Calculated properties

alpha-quartz SiO2, Zr-S pair (Zr_Si–S_O), μ_tot(q = +2) = 0 μB, μ_tot(q = +1) = 1 μB, q = +1 in a metastable atomic configuration / HISS (remark: it has rearranged away from the named sites; a lower electronic state was found; one vibration describes it poorly; such values missed their lab check) / mean number of phonons emitted (Huang–Rhys factor) on relaxing in charge state +2 from the charge +1 geometry 86 / effective phonon energy at charge +2, +2/+1 configuration coordinate 34 meV / mean number of phonons emitted (Huang–Rhys factor) on relaxing in charge state +1 from the charge +2 geometry 200 / effective phonon energy at charge +1, +2/+1 configuration coordinate 18 meV